[r²SCAN] NbPd14Au (#123), neutral vacant Pd site (Va(Pd)) (site 2 of 5), 32-atom supercell, referenced to the pure elements: formation energy = 1.2 eV
[MACE-MPA-0 (machine-learned potential)] Cu2HgIn2S5 (#8): softest optical mode frequency at q = 0 (negative if unstable) = 31.09 1/cm
[PET-OMAD-S (machine-learned potential)] Zr5Al (#189): enthalpy of formation = -0.2 eV/atom
[r2SCAN+D4] BiAlO3 (Pcca), (001) surface, 9.8 Å film: calculated minimum direct band gap = 2.458 eV